Calculated properties

When a random substitutional alloy of Sr0.886Ba0.114O2 (space group I4/mmm, no. 139) is calculated with r2SCAN (remark: The cell didn't keep the structure that is given, since the atoms of one kind of site moved 0.15 Å together, so its values are those of a distorted form), the mean bond length dav(Sr–O) is 2.68 Å and the mean bond length dav(Ba–O) is 2.76 Å.
We ran r2SCAN on a random substitutional alloy of SrPtCuSb2 (space group P4/nmm, no. 129) (remark: The cell didn't keep the structure that is given, since the atoms of one kind of site moved 0.24 Å together, so its values are those of a distorted form) and found that its mean bond length dav(Pt–Sb) is 2.70 Å and its mean bond length dav(Cu–Sb) is 2.67 Å.
We ran r2SCAN on a random substitutional alloy of GdHoTi2O7 (space group Fd-3m, no. 227) (remark: The cell didn't keep the structure that is given, since the atoms of one kind of site moved 0.10 Å together, so its values are those of a distorted form) and found that its mean bond length dav(Gd–O) is 2.43 Å and its mean bond length dav(Ho–O) is 2.40 Å.
When a random substitutional alloy of Pb0.733Cu0.267S (space group Fm-3m, no. 225) is calculated with r²SCAN+rVV10 (remark: The cell didn't keep the structure that is given, since its atoms moved up to 1.3 Å from their sites, so its values are those of a distorted form), the mean bond length dav(Pb–S) is 2.97 Å and the mean bond length dav(Cu–S) is 2.81 Å.
We ran r2SCAN on a random substitutional alloy of Ge0.25Pt0.75O2 (space group P42/mnm, no. 136) (remark: The cell didn't keep the structure that is given, since the atoms of one kind of site moved 0.22 Å together, so its values are those of a distorted form) and found that its mean bond length dav(Ge–O) is 1.91 Å and its mean bond length dav(Pt–O) is 2.00 Å.
When a random substitutional alloy of Sr2Cr0.5Al0.5TaO6 (space group Fm-3m, no. 225) is calculated with r²SCAN+U (remark: The cell didn't keep the structure that is given, since the atoms of one kind of site moved 0.14 Å together, so its values are those of a distorted form), the mean bond length dav(Cr–O) is 1.97 Å and the mean bond length dav(Al–O) is 1.92 Å.
When a random substitutional alloy of Zn2V0.5P1.5O7 (space group C2/m, no. 12) is calculated with r2SCAN (remark: The cell didn't keep the structure that is given, since its atoms lie 0.31 Å (rms) from their sites, so its values are those of a distorted form), the mean bond length dav(V–O) is 1.71 Å and the mean bond length dav(P–O) is 1.54 Å.
When a random substitutional alloy of Cd0.625Ti0.375S (space group P63mc, no. 186) is calculated with r²SCAN+rVV10 (remark: The cell didn't keep the structure that is given, since its atoms moved up to 1.2 Å from their sites, so its values are those of a distorted form), the mean bond length dav(Cd–S) is 2.58 Å and the mean bond length dav(Ti–S) is 2.44 Å.
We ran r²SCAN+rVV10 on a random substitutional alloy of Cd0.875Pd0.125Se (space group P63mc, no. 186) (remark: The cell didn't keep the structure that is given, since its atoms moved up to 1.1 Å from their sites and it was strained by 9%, so its values are those of a distorted form) and found that its mean bond length dav(Cd–Se) is 2.65 Å and its mean bond length dav(Pd–Se) is 2.52 Å.
We ran r2SCAN on a random substitutional alloy of (Mg0.881Ni0.119)2Si (space group Fm-3m, no. 225) (remark: The cell didn't keep the structure that is given, since its atoms moved up to 1.0 Å from their sites, so its values are those of a distorted form) and found that its mean bond length dav(Mg–Si) is 2.73 Å and its mean bond length dav(Ni–Si) is 2.51 Å.
When a random substitutional alloy of Ni0.75Cr0.25O (space group Fm-3m, no. 225) is calculated with r²SCAN+U (remark: The cell didn't keep the structure that is given, since it was strained by 4%, so its values are those of a distorted form), the mean bond length dav(Ni–O) is 2.11 Å and the mean bond length dav(Cr–O) is 2.17 Å.
When a random substitutional alloy of LuBiSn2O7 (space group Fd-3m, no. 227) is calculated with r2SCAN (remark: The cell didn't keep the structure that is given, since the atoms of one kind of site moved 0.22 Å together, so its values are those of a distorted form), the mean bond length dav(Lu–O) is 2.44 Å and the mean bond length dav(Bi–O) is 2.54 Å.
When a random alloy of In0.75Mo0.25N (space group P63mc) is calculated with r2SCAN (remark: The cell didn't keep the structure that is given, since its atoms moved up to 1.2 Å from their sites, so its values are those of a distorted form), the mean bond length dav(In–N) is 2.23 Å and the mean bond length dav(Mo–N) is 2.02 Å.
We ran r2SCAN on a random substitutional alloy of Au0.75Fe0.25 (space group Im-3m, no. 229) (remark: The cell didn't keep the structure that is given, since it was strained by 20%, so its values are those of a distorted form) and found that its average interatomic distance between bonded Au atoms is 2.89 Å, its mean bond length dav(Au–Fe) is 2.84 Å and its average interatomic distance between bonded Fe atoms is 2.73 Å.
When a random alloy of Zn0.933Pb0.067S (space group F-43m) is calculated with r2SCAN (remark: The cell didn't keep the structure that is given, since its atoms moved up to 1.1 Å from their sites, so its values are those of a distorted form), the mean bond length dav(Zn–S) is 2.34 Å and the mean bond length dav(Pb–S) is 2.78 Å.
When a random substitutional alloy of Cd0.743Ge0.257Te (space group F-43m, no. 216) is calculated with r²SCAN+rVV10 (remark: The cell didn't keep the structure that is given, since its atoms moved up to 1.1 Å from their sites, so its values are those of a distorted form), the mean bond length dav(Cd–Te) is 2.84 Å and the mean bond length dav(Ge–Te) is 2.85 Å.
We ran r²SCAN+U on a random substitutional alloy of V0.875Sn0.125O2 (space group Pmma, no. 51) (remark: The cell didn't keep the structure that is given, since the atoms of one kind of site moved 0.20 Å together, so its values are those of a distorted form) and found that its mean bond length dav(V–O) is 1.94 Å and its mean bond length dav(Sn–O) is 2.03 Å.
When a random alloy of V0.25Cr0.75O2 (space group Pmma) is calculated with r²SCAN+U (remark: The cell didn't keep the structure that is given, since the atoms of one kind of site moved 0.10 Å together, so its values are those of a distorted form), the mean bond length dav(V–O) is 1.88 Å and the mean bond length dav(Cr–O) is 1.92 Å.
We ran r²SCAN+rVV10 on a random substitutional alloy of Hg0.733Pd0.267Se (space group F-43m, no. 216) (remark: The cell didn't keep the structure that is given, since its atoms moved up to 1.4 Å from their sites and it was strained by 11%, so its values are those of a distorted form) and found that its mean bond length dav(Hg–Se) is 2.72 Å and its mean bond length dav(Pd–Se) is 2.51 Å.
When a random alloy of Bi1.867B0.133Te3 (space group R-3m) is calculated with r²SCAN+rVV10 (remark: The cell didn't keep the structure that is given, since its atoms moved up to 1.2 Å from their sites, so its values are those of a distorted form), the mean bond length dav(Bi–Te) is 3.16 Å and the mean bond length dav(B–Te) is 3.21 Å.
We ran r²SCAN+rVV10 on a random alloy of Hg0.633Ti0.367Se (space group P1) (remark: The cell didn't keep the structure that is given, since its atoms moved up to 3.6 Å from their sites and it was strained by 6%, so its values are those of a distorted form) and found that its mean bond length dav(Hg–Se) is 3.39 Å and its mean bond length dav(Ti–Se) is 2.49 Å.
When a random substitutional alloy of B0.933Mn0.067N (space group P63/mmc, no. 194) is calculated with r²SCAN+rVV10 (remark: The cell didn't keep the structure that is given, since its atoms moved up to 1.2 Å from their sites and it was strained by 9%, so its values are those of a distorted form), the mean bond length dav(B–N) is 1.45 Å and the mean bond length dav(Mn–N) is 1.88 Å.
When a random alloy of Ga1.25Y0.75Se3 (space group Cc) is calculated with r2SCAN (remark: The cell didn't keep the structure that is given, since its atoms moved up to 2.6 Å from their sites, so its values are those of a distorted form), the mean bond length dav(Ga–Se) is 2.43 Å and the mean bond length dav(Y–Se) is 2.89 Å.
We ran r2SCAN on a random substitutional alloy of Zn0.867Sn0.133S (space group F-43m, no. 216) (remark: The cell didn't keep the structure that is given, since its atoms moved up to 1.1 Å from their sites, so its values are those of a distorted form) and found that its mean bond length dav(Zn–S) is 2.35 Å and its mean bond length dav(Sn–S) is 2.74 Å.
When a random substitutional alloy of Ga0.733As0.267P (space group F-43m, no. 216) is calculated with r2SCAN (remark: The cell didn't keep the structure that is given, since its atoms moved up to 0.9 Å from their sites and it was strained by 7%, so its values are those of a distorted form), the mean bond length dav(Ga–P) is 2.37 Å and the mean bond length dav(As–P) is 2.54 Å.
We ran r2SCAN on a random alloy of Mg0.75Cr0.25O (space group Fm-3m) (remark: The cell didn't keep the structure that is given, since it was strained by 5%, so its values are those of a distorted form) and found that its mean bond length dav(Mg–O) is 2.12 Å and its mean bond length dav(Cr–O) is 2.18 Å.
When a random substitutional alloy of Ge0.733Ru0.267Te (space group R3m, no. 160) is calculated with r²SCAN+rVV10 (remark: The cell didn't keep the structure that is given, since its atoms moved up to 1.8 Å from their sites and it was strained by 5%, so its values are those of a distorted form), the mean bond length dav(Ge–Te) is 3.09 Å and the mean bond length dav(Ru–Te) is 2.80 Å.
We ran r²SCAN+rVV10 on a random substitutional alloy of Cd0.875Sn0.125S (space group P63mc, no. 186) (remark: The cell didn't keep the structure that is given, since its atoms moved up to 1.8 Å from their sites, so its values are those of a distorted form) and found that its mean bond length dav(Cd–S) is 2.54 Å and its mean bond length dav(Sn–S) is 2.78 Å.
When a random substitutional alloy of Gd3Nb0.5Sb0.5O7 (space group Cmcm, no. 63) is calculated with r2SCAN (remark: The cell didn't keep the structure that is given, since the atoms of one kind of site moved 0.18 Å together, so its values are those of a distorted form), the mean bond length dav(Nb–O) is 1.99 Å and the mean bond length dav(Sb–O) is 1.98 Å.
We ran r²SCAN+rVV10 on a random alloy of Pb0.5Mn0.5S (space group Fm-3m) (remark: The cell didn't keep the structure that is given, since its atoms lie 0.36 Å (rms) from their sites, so its values are those of a distorted form) and found that its mean bond length dav(Pb–S) is 2.95 Å and its mean bond length dav(Mn–S) is 2.73 Å.
We ran r2SCAN on a random substitutional alloy of Ga0.625Mo0.375P (space group F-43m, no. 216) (remark: The cell didn't keep the structure that is given, since its atoms lie 0.36 Å (rms) from their sites, so its values are those of a distorted form) and found that its mean bond length dav(Ga–P) is 2.37 Å and its mean bond length dav(Mo–P) is 2.41 Å.
When a random substitutional alloy of (Sc0.35In0.65)2Ge2O7 (space group C2/m, no. 12) is calculated with r2SCAN (remark: The cell didn't keep the structure that is given, since the atoms of one kind of site moved 0.09 Å together, so its values are those of a distorted form), the mean bond length dav(Sc–O) is 2.13 Å and the mean bond length dav(In–O) is 2.18 Å.